Simulation summary

According to r2SCAN+rVV10, a freestanding (10-10)-oriented film of wurtzite ZnO (P63mc, 3 cation layers thick) (without adsorbed species) (remark: not checked against measurements) has a surface stress f<sub>xx</sub> (x along the 3.23 Å cell edge, tensile > 0) of -1.63 N/m, a surface stress σ<sub>s</sub> perpendicular to the 3.23 Å cell vector (negative if compressive) of -1.31 N/m and an unsigned shear surface stress along the cell's 3.23 Å side of 0.00 N/m.